DFT results

| Compound | Space group | Theory | Result | experiment |
|---|---|---|---|---|
| Rb2HfI4Br2 | I4/mmm | r2SCAN+SOC | SOC-induced valence-band spin splitting 0.00 meV; valence-band spin-splitting coefficient α 0.00 eV Å; split-off gap in the conduction band 0.28 eV; spin splitting of the conduction band 0.00 meV; CB spin-splitting coefficient α 0.00 eV Å | - |
| ZnFe4F12 | C2/m | HSE | largest unsigned sphere-projected magnetic moment among iron sites 4.09 μ_B | - |
| Pt5Cu2Ga | Pbam | r²SCAN | mean atoms-in-molecules (AIM) charge on Pt -0.37 e; mean atoms-in-molecules (AIM) charge on Cu 0.45 e; mean atoms-in-molecules (AIM) charge on Ga 0.93 e | - |
| Y2Bi | I4/mmm | r2SCAN+rVV10 | CIELAB lightness L* 66; CIELAB a* 1; CIE b* -6; chroma C* 6 | - |
| LaAu2Si | Cmcm | r²SCAN | unscreened Drude plasma energy 3.86 eV; lowest principal unscreened plasma frequency 3.39 eV; lowest plasmon excitation energy 12.99 eV; solar absorptance of an opaque sample 45 %; daylight transmittance of a 10 nm film 21 %; spectral width of the hyperbolic regime 0.00 eV | - |
| ScMgIrSn | F-43m | r²SCAN | cell volume per atom 18 Å³/atom | - |
| Mg2Zn16Ga | R3m | r²SCAN | spectral width of the hyperbolic regime 0.00 eV; average interband dielectric loss factor ε″ over the 800–2500 nm band 86 | - |
| SrAgTeI | R-3m | r2SCAN+rVV10 | ΔHf -1.2 eV per atom | - |
| CoNi | I41/amd | r²SCAN | magnetic moment at the Co site 1.99 μ_B; magnetic moment at the Ni site 0.75 μ_B | CoNi (Fm-3m): ordered moment = 1.8 μB (for Co, neutron diffraction), ordered moment = 0.6 μB (for Ni, neutron diffraction) |
| KTa(PO4)2 | P-3 | HSE | computed minimum direct band gap 5.44 eV; computed SOC-corrected band gap 5.28 eV; computed minimum direct band gap with spin-orbit coupling 5.31 eV | - |
| Tl6OSe2 | C2/m | r2SCAN+rVV10 | nearest-neighbour bond length d(Tl–O) 2.44 Å; nearest-neighbour bond length d(Tl–Se) 2.97 Å | - |
| FeCo4Zn | Cmmm | r²SCAN | 3d orbital population per Fe atom (occupied states) 6.7; Fe 3d-band center vs. EF (occupied states) -3.19 eV; 3d orbital population per Co atom (occupied states) 7.8; Co 3d-band center vs. EF (occupied states) -2.96 eV; 3d orbital population per Zn atom (occupied states) 10; Zn 3d-band center vs. EF (occupied states) -7.55 eV | - |
| NaBaFeAmO6 | F-43m | HSE | largest unsigned sphere-projected magnetic moment among iron sites 3.85 μ_B; largest unsigned sphere-projected magnetic moment among americium sites 3.68 μ_B; largest unsigned sphere-projected magnetic moment among oxygen sites 0.12 μ_B | - |
| (NH4)2NaRh(NO2)6 | Fm-3 | r²SCAN | band gap pressure coefficient -22.0 meV/GPa; computed band gap volume deformation potential 0.57 eV; computed V(∂Eg^dir/∂V) 0.49 eV; bulk modulus B 26.1 GPa | - |
| YRuCuSi2 | I-4m2 | r²SCAN | computed E_gap 0.0 eV | - |
| Cs2HPO3 | Pnma | r²SCAN | nearest-neighbour bond length d(H–P) 1.44 Å; nearest-neighbour bond length d(P–O) 1.52 Å; nearest-neighbour bond length d(Cs–O) 3.02 Å | - |
| RbLiMnCl4 | P2_1/m | r2SCAN+U+rVV10 | cell volume per atom 24 Å³/atom | - |
| RbNaPuF6 | P-31c | r2SCAN shifted to the HSE06 gap | n∞ 1.40; electronic part of the relative permittivity (εel) 1.97; RI at 589 nm 1.41; long-wavelength Δn 0.032; Δn(589 nm) 0.033; V-number 75 | - |
| MnNbO4 | I-4m2 | r2SCAN+U | electric field gradient Vzz at Mn -4.20 ×10²¹ V/m²; EFG asymmetry parameter η at the Mn site 0.00; Mn quadrupolar coupling magnitude 33.5 MHz; highest Mn NQR frequency 10.0 MHz; electric field gradient Vzz at Nb 4.32 ×10²¹ V/m²; EFG asymmetry parameter η at the Nb site 0.00 | - |
| ZrTaSi2As2 | P4mm | r²SCAN | mean atoms-in-molecules (AIM) charge on Zr 1.58 e; mean atoms-in-molecules (AIM) charge on Ta 1.30 e; mean atoms-in-molecules (AIM) charge on Si -0.52 e; mean atoms-in-molecules (AIM) charge on As -0.92 e | - |
| CsBeI3 | C2/m | r2SCAN+rVV10 | computed minimum direct band gap with spin-orbit coupling 4.34 eV | - |
| BaSrSn6 | P-6m2 | r²SCAN | 5p orbital population per Ba atom (occupied states) 6.0; Ba 5p-band center vs. EF (occupied states) -14.05 eV; 5s orbital population per Sn atom (occupied states) 1.7; Sn 5s-band center vs. EF (occupied states) -6.90 eV; 5p orbital population per Sn atom (occupied states) 2.8; Sn 5p-band center vs. EF (occupied states) -2.80 eV | - |
| Ca6AgGa2 | P42/mnm | r²SCAN | plasma frequency 1.78 eV; root mean square (RMS) electron velocity on the Fermi surface 3.37 ×10⁵ m/s; resistivity–mean free path product (ρλ) 54.7 ×10⁻¹⁶ Ω m²; minimum plasma frequency 1.33 eV; highest plasma frequency ωp in any direction 1.96 eV; ρλ product along the best axis 47.2 ×10⁻¹⁶ Ω m² | - |
| MgZrPd2Zn2 | P-3m1 | r²SCAN | ΔHf -0.5 eV per atom | - |
| HfMnAl2 | Cmcm | r²SCAN | Fermi-level DOS including spin-orbit effects 0.27 per eV per atom; cohesive energy with SOC 4.47 eV per atom | - |
| BaAgMgF7 | P2_1/c | r²SCAN | density-of-states mass of conduction electrons 20 m₀; 300 K effective density of conduction-band states NC 2.2e+21 cm⁻³; energy separation to the next conduction band of the same spin 0.00 eV; hole DOS effective mass 27 m₀; hole effective density of states (Nv) at room temperature 3.6e+21 cm⁻³; valence-band separation Ev1 − Ev2 within the VBM spin channel 0.00 eV | - |
| TaNi5Zn2 | I4/mmm | r²SCAN | Zn quadrupolar coupling magnitude 5.70 MHz; highest Zn NQR frequency 1.71 MHz | - |
| RbK3(O2)3 | R-3c | r²SCAN | mean atoms-in-molecules (AIM) charge on Rb 0.87 e; mean atoms-in-molecules (AIM) charge on K 0.86 e; mean atoms-in-molecules (AIM) charge on O -0.57 e | - |
| RbAuUTeSe2 | Cmcm | HSE | computed minimum direct band gap 1.48 eV | - |
| Ni3Se4O10Cl2 | C2/m | r2SCAN+U | elastic tensor component C46 5.7 GPa | - |
| TaNiPt | Ama2 | r²SCAN | elastic tensor component C44 89.8 GPa; elastic tensor component C55 93.3 GPa; elastic tensor component C66 30.7 GPa | - |
| ScTi4Se8 | C2 | r²SCAN | magnetization M 0.0 μB per atom | - |